DFT results

According to r²SCAN+rVV10, a free-standing (-111) slab of monoclinic (P21/c) Hf0.5Zr0.5O2 with 6 cation layers (Hf and Zr on alternating planes, bare faces, 1 Zn_Hf + 1 V_O in each 44 Å² cell, dopants at the film centre) (remark: not checked against measurements) has a mean effective coordination number of Zn of 4.6, a mean bond length of Zn of 2.077 Å, a mean Bader charge of Zn of 1.36 e, a shortest distance from Zn to O vacancy of 2.27 Å and a mean change in the bond vectors far from the dopants of 0.05 Å.